Calculated properties

| Compound | Symmetry | Case | Method | Remark | Result |
|---|---|---|---|---|---|
| AlTiGeN | P-6m2 | -3% biaxial strain in the (0001) plane | DFT-r2SCAN | doubtful: the k-mesh, or the interpolation on it, may be too coarse | N(E) within ~0.2 eV of EF 0.299 states/eV per atom |
| Cd2SSe | P3m1 | - | DFT-PBEsol | without LO-TO splitting | ω_max(Γ) 289 cm^-1 |